Calculated properties

SevenNet-0 (machine-learned potential) gives Sc₂TiGaO (P4/mmm, No. 123) (remark: doubtful: it relaxed to a cell whose proportions differ from the given one's by over 8%) a second-order elastic constant C44 of 40.99 GPa, a ν (Hill average) of 0.270, a vL (polycrystal) of 5.957 km/s, a shear sound speed (polycrystalline) of 3.342 km/s and a θD from elastic constants of 441.3 K.
SevenNet-l3i5 (machine-learned potential) predicts that AuGaS₂ (I4̄2m, No. 121) has a second-order elastic constant C44 of 1.30 GPa, a highest zone-center phonon frequency of the computed cell of 367.1 1/cm and a ν (Hill average) of 0.352.
MACE-MPA-0 (machine-learned potential) predicts that LuY₃Ag₂ (P4/mmm, No. 123) has a second-order elastic constant C44 of 35.61 GPa, a ν (Hill average) of 0.265, a vL (polycrystal) of 3.397 km/s, a shear sound speed (polycrystalline) of 1.921 km/s and a θD from elastic constants of 212.7 K.
EAM (force field) gives MgZr4Cu (P4/mmm) a second-order elastic constant C44 of 60.65 GPa, a ν (Hill average) of 0.348, a vL (polycrystal) of 4.796 km/s, a shear sound speed (polycrystalline) of 2.315 km/s and a θD from elastic constants of 283.2 K.
DFT-PBEsol predicts that Hf₃BN (R3m, No. 160) has a second-order elastic constant C44 of 38.85 GPa, an unscreened plasma energy averaged over polarisation directions of 3.162 eV, a basal-plane Drude plasma energy ħω_p of 3.245 eV, an intraband plasma frequency ωp (E ∥ c) of 2.990 eV, a directionally averaged resistivity–mean free path product of 17.86 10⁻¹⁶ Ω m² and a basal-plane resistivity scaling figure of merit (ρ0λ) of 17.21 10⁻¹⁶ Ω m².
MACE-MPA-0 (machine-learned potential) predicts that Sc₃CuNi₂ (P4/mmm, No. 123) has a second-order elastic constant C44 of 42.12 GPa, a ν (Hill average) of 0.303, a vL (polycrystal) of 5.471 km/s, a shear sound speed (polycrystalline) of 2.907 km/s and a θD from elastic constants of 380.6 K.
PET-MAD-S 1.6 (machine-learned potential) gives NbTa₃ (P4₂/mmc, No. 131) a second-order elastic constant C44 of 64.30 GPa, a ν (Hill average) of 0.302, a vL (polycrystal) of 4.180 km/s, a shear sound speed (polycrystalline) of 2.228 km/s and a θD from elastic constants of 280.3 K. In experiments on Nb0.25Ta0.75 (alloy, Im-3m), the Debye temperature is 260 K.
PET-OMAD-S+D3(BJ) (machine-learned potential) predicts that WMo3S8 (P-6m2) has a second-order elastic constant C44 of 26.26 GPa and a ν (Hill average) of 0.236.
EAM (force field) predicts that W5Ti3 (P-4m2) has a second-order elastic constant C44 of 84.91 GPa, a ν (Hill average) of 0.296, a vL (polycrystal) of 5.378 km/s, a shear sound speed (polycrystalline) of 2.893 km/s and a θD from elastic constants of 375.1 K.
SevenNet-0 (machine-learned potential) predicts that CoCuIn₃ (P3m1, No. 156) has a second-order elastic constant C44 of 20.68 GPa, a ν (Hill average) of 0.401, a vL (polycrystal) of 3.779 km/s, a shear sound speed (polycrystalline) of 1.538 km/s and a θD from elastic constants of 195.6 K.
PET-OMat-S (machine-learned potential) gives Ti₂FeH₂ (I4/mmm, No. 139) a second-order elastic constant C44 of 65.66 GPa, a ν (Hill average) of 0.313, a vL (polycrystal) of 6.896 km/s, a shear sound speed (polycrystalline) of 3.597 km/s and a θD from elastic constants of 564.5 K.
MACE-MPA-0+D3(BJ) (machine-learned potential) predicts that Be₂CdHgS₄ (I4̄, No. 82) has a second-order elastic constant C44 of 47.44 GPa, a ν (Hill average) of 0.322, a vL (polycrystal) of 4.864 km/s, a shear sound speed (polycrystalline) of 2.493 km/s and a θD from elastic constants of 314.1 K.
MACE-MPA-0 (machine-learned potential) gives Nb₂Ni (I4/mcm, No. 140) a second-order elastic constant C44 of 56.98 GPa, a highest zone-center phonon frequency of the computed cell of 251.8 1/cm, a ν (Hill average) of 0.386, a vL (polycrystal) of 5.534 km/s, a shear sound speed (polycrystalline) of 2.384 km/s and a θD from elastic constants of 318.2 K.
SevenNet-0 (machine-learned potential) gives NaLiSeO4 (I-4) a second-order elastic constant C44 of 13.91 GPa, a ν (Hill average) of 0.340, a vL (polycrystal) of 4.175 km/s, a shear sound speed (polycrystalline) of 2.057 km/s and a θD from elastic constants of 275.3 K.
PET-OMat-S (machine-learned potential) predicts that TiNiGe (P4/nmm, No. 129) has a second-order elastic constant C44 of 65.14 GPa, a ν (Hill average) of 0.298, a vL (polycrystal) of 5.814 km/s, a shear sound speed (polycrystalline) of 3.119 km/s and a θD from elastic constants of 428.3 K.
PET-OMat-S (machine-learned potential) gives LaScS₂ (R3m, No. 160) a second-order elastic constant C44 of 62.40 GPa, a ν (Hill average) of 0.259, a vL (polycrystal) of 5.581 km/s, a shear sound speed (polycrystalline) of 3.181 km/s and a θD from elastic constants of 377.7 K.
PET-OMat-S (machine-learned potential) predicts that Mg₂Sc₂Ag₃Zn (P4̄m2, No. 115) has a second-order elastic constant C44 of 44.16 GPa, a ν (Hill average) of 0.326, a vL (polycrystal) of 4.327 km/s, a shear sound speed (polycrystalline) of 2.200 km/s and a θD from elastic constants of 275.2 K.
PET-OMAD-S (machine-learned potential) predicts that Hf₂V₃NbN₆ (P6̄m2, No. 187) has a second-order elastic constant C44 of 109.6 GPa, a ν (Hill average) of 0.287, a vL (polycrystal) of 6.951 km/s, a shear sound speed (polycrystalline) of 3.800 km/s and a θD from elastic constants of 591.6 K.
MACE-MPA-0 (machine-learned potential) predicts that BaSnS₃ (R3̄c, No. 167) has a second-order elastic constant C44 of 14.58 GPa, a ν (Hill average) of 0.374, a vL (polycrystal) of 3.875 km/s, a shear sound speed (polycrystalline) of 1.740 km/s and a θD from elastic constants of 197.6 K.
DFT-HSE06 gives La₂NiO₂ (I4/mmm, No. 139) (remark: doubtful: the cell is unstable against strain in DFT) a second-order elastic constant C44 of 54.95 GPa, a ν (Hill average) of 0.265, a vL (polycrystal) of 4.930 km/s, a shear sound speed (polycrystalline) of 2.788 km/s and a θD from elastic constants of 357.1 K.
PET-MAD-S 1.6 (machine-learned potential) predicts that Ru₄RhAl (P6̄m2, No. 187) has a second-order elastic constant C44 of 107.3 GPa, a ν (Hill average) of 0.268, a vL (polycrystal) of 6.120 km/s, a shear sound speed (polycrystalline) of 3.446 km/s and a θD from elastic constants of 477.9 K.
PET-OMAD-S (machine-learned potential) gives YSi₂TaO₈ (I4̄, No. 82) a second-order elastic constant C44 of 82.12 GPa, a ν (Hill average) of 0.305, a vL (polycrystal) of 7.551 km/s, a shear sound speed (polycrystalline) of 3.997 km/s and a θD from elastic constants of 619.8 K.
SevenNet-l3i5 (machine-learned potential) gives Rb₃O₄F (I4/mmm, No. 139) a second-order elastic constant C44 of 7.98 GPa, a ν (Hill average) of 0.266, a vL (polycrystal) of 3.231 km/s, a shear sound speed (polycrystalline) of 1.824 km/s and a θD from elastic constants of 216.3 K.
PET-OMAD-S (machine-learned potential) predicts that Sr₃CdC₄N₈ (R3̄m, No. 166) has a second-order elastic constant C44 of 8.50 GPa, a highest zone-center phonon frequency of the computed cell of 2047 1/cm, an energy of mixing ΔE_mix (reference states: CdCN₂ and SrCN₂, both in space group R3̄m) of 17.15 meV/atom and a ν (Hill average) of 0.377.
PET-OMat-S (machine-learned potential) gives Sr2MgS3 (P-3m1) a second-order elastic constant C44 of 36.00 GPa, a ν (Hill average) of 0.270, a vL (polycrystal) of 5.268 km/s, a shear sound speed (polycrystalline) of 2.957 km/s and a θD from elastic constants of 338.3 K.
PET-MAD-S 1.6 (machine-learned potential) gives V₂In (I4/mmm, No. 139) a second-order elastic constant C44 of 95.54 GPa, a ν (Hill average) of 0.303, a vL (polycrystal) of 5.481 km/s, a shear sound speed (polycrystalline) of 2.915 km/s and a θD from elastic constants of 386.5 K.
PET-OMAD-S (machine-learned potential) gives LaPtGa₃ (I4mm, No. 107) a second-order elastic constant C44 of 31.38 GPa, a ν (Hill average) of 0.351, a vL (polycrystal) of 3.763 km/s, a shear sound speed (polycrystalline) of 1.803 km/s and a θD from elastic constants of 224.2 K.
PET-MAD-S 1.6 (machine-learned potential) gives Mg3HgZn4Se8 (P3m1) a second-order elastic constant C44 of 17.45 GPa, a ν (Hill average) of 0.323, a vL (polycrystal) of 4.076 km/s, a shear sound speed (polycrystalline) of 2.083 km/s and a θD from elastic constants of 237.8 K.
MACE-MPA-0 (machine-learned potential) gives Al3B2NAs4 (R3m) a second-order elastic constant C44 of 35.72 GPa, a ν (Hill average) of 0.314, an empirical-model Hv of 5.234 GPa, a vL (polycrystal) of 5.558 km/s, a shear sound speed (polycrystalline) of 2.895 km/s and a θD from elastic constants of 377.2 K.
PET-OMat-S (machine-learned potential) gives PbCdZn₆Se₈ (P4̄2m, No. 111) (remark: doubtful: the cell is unstable against strain in DFT) a second-order elastic constant C44 of 2.53 GPa and a ν (Hill average) of 0.426.
PET-OMat-S (machine-learned potential) predicts that RbNaLiP (R3m, No. 160) has a second-order elastic constant C44 of 2.84 GPa, a ν (Hill average) of 0.281, a vL (polycrystal) of 3.523 km/s, a shear sound speed (polycrystalline) of 1.944 km/s and a θD from elastic constants of 210.0 K.
PET-OMAD-S (machine-learned potential) predicts that Mg₆IrAg₂ (P3̄m1, No. 164) has a second-order elastic constant C44 of 14.27 GPa, a ν (Hill average) of 0.360, a vL (polycrystal) of 3.840 km/s, a shear sound speed (polycrystalline) of 1.795 km/s and a θD from elastic constants of 229.0 K.